{"formula": "PdCd", "sg": "Pm3̄m, cubic", "case": "same cell size and shape as PdIn", "xc": "AM05", "DOS within ~0.2 eV of EF [states/eV per atom]": 0.408}
{"formula": "BaSc₂Y", "sg": "P4/mmm, tetragonal", "xc": "HSE03", "lowest zone-center optical phonon frequency (negative if imaginary) [cm-1]": 65.26}
{"formula": "Cd₄SSe₂Te", "sg": "C2/m, monoclinic", "xc": "r2SCAN+SOC", "remark": "doubtful: it includes the strain energy of another functional's geometry", "heat of formation [eV/atom]": -0.59}
{"formula": "Zn₂SeTe", "sg": "P3m1, trigonal", "xc": "GAM", "C13 [GPa]": 18.99, "C33 [GPa]": 83.86, "C44 [GPa]": 19.18, "ν_VRH": 0.263, "polycrystalline longitudinal sound velocity [km s⁻¹]": 3.727, "shear sound speed (polycrystalline) [km s⁻¹]": 2.114}
{"formula": "In₂Al₃P₂Sb₃", "sg": "R3m, rhombohedral", "case": "at p = 1 GPa", "xc": "r2SCAN", "calculated Eg [eV]": 0.24}
{"formula": "CrPb₄", "sg": "Im3̄m, cubic", "xc": "PBEsol+SOC", "remark": "not the ground state", "net magnetization [Bohr magnetons per atom]": 0.65}
{"formula": "GeBi₂Se₄", "sg": "R3m, rhombohedral", "xc": "rVV10", "atomic volume [Å^3/atom]": 29.1}
{"formula": "In₆NP₄As", "sg": "R3, rhombohedral", "case": "+2% (0001) biaxial strain, out-of-plane dimension fixed", "xc": "r2SCAN", "calculated Eg [eV]": 0.00}
{"formula": "Bi₂ScAlO₆", "sg": "R3, rhombohedral", "xc": "r2SCAN+D3(BJ)", "atomic volume [Å^3/atom]": 12.2}
{"formula": "BaMoO₄ (barium molybdate)", "sg": "Cmcm, orthorhombic", "xc": "LDA", "calculated Eg [eV]": 4.10, "observed": "BaMoO4 (scheelite, I41/a): optical gap 4.3 eV (powder, solid-state synthesis at 900 C, crystallite size 154 nm, UV-Vis absorption)"}
{"formula": "YRh₃P", "sg": "I4mm, tetragonal", "xc": "PBEsol", "cell parameter a [Å]": 3.937, "unit cell dimension c [Å]": 10.34, "theoretical density [g/cm³]": 8.883, "nearest-neighbor distance averaged over all atoms [Å]": 2.373}
{"formula": "BaPt3Si2", "sg": "P6/mmm", "case": "on the lattice of BaPt3Ge2", "xc": "r2SCAN", "remark": "doubtful", "DOS within ~0.2 eV of EF [states/eV per atom]": 0.546}
{"formula": "BaCo₂Cu", "sg": "Cm, monoclinic", "xc": "HSE06", "net magnetization [Bohr magnetons per atom]": 1.01}
{"formula": "ZrNbGeS₆", "sg": "P3m1, trigonal", "xc": "PBEsol+DMFT", "maximum long-time d-shell magnetic moment in the paramagnetic phase [μ_B]": 0.197, "largest instantaneous d-shell moment m_inst [μ_B]": 1.681, "mass enhancement m*/m": 1.142}
{"formula": "AlInAsBi", "sg": "Pmm2, orthorhombic", "xc": "PET-MAD-S 1.6 (machine-learned potential)", "remark": "without LO-TO splitting", "top zone-centre optical mode [cm-1]": 314}
{"formula": "MgGaAsO", "sg": "Pca21", "xc": "PBEsol", "remark": "doubtful", "static εr": 14.2}
{"formula": "Hf₂Ru₃Ni", "sg": "R3̄m, rhombohedral", "xc": "PET-OMat-S (machine-learned potential)", "Voigt–Reuss–Hill shear modulus [GPa]": 61.06, "isotropic Young's modulus in the Voigt–Reuss–Hill (VRH) scheme [GPa]": 166.9, "C11 [GPa]": 306.7, "C12 [GPa]": 203.3, "C13 [GPa]": 135.3, "C33 [GPa]": 317.5}
{"formula": "AgGaCl₃Br", "sg": "P1, triclinic", "xc": "PBEsol", "electron effective mass [m_e]": 0.46}
{"formula": "NaNbO₃ (sodium niobate)", "sg": "R3m, rhombohedral", "xc": "mBEEF", "remark": "doubtful: the cell isn't fully relaxed", "calculated Eg [eV]": 3.25, "observed": "NaNbO3 (perovskite, Pbcm): band gap 3.3 eV"}
{"formula": "ScRhPt₂", "sg": "P4/mmm, tetragonal", "case": "-1% [100] uniaxial strain", "xc": "r2SCAN", "atomic volume [Å^3/atom]": 15.3}
{"formula": "V₄Au", "sg": "I4/m, tetragonal", "xc": "HSE06", "lowest zone-center optical phonon frequency (negative if imaginary) [cm-1]": 143.5}
{"formula": "LiCdPTe4", "sg": "I-4", "xc": "PBEsol", "calculated Eg [eV]": 0.47}
{"formula": "HfNi₂Si₂", "sg": "I4/mmm, tetragonal", "xc": "r2SCAN+rVV10", "DOS within ~0.2 eV of EF [states/eV per atom]": 0.496}
{"formula": "GaBr₂I", "sg": "P6₃/mmc, hexagonal", "xc": "HISS", "atomic volume [Å^3/atom]": 42.9}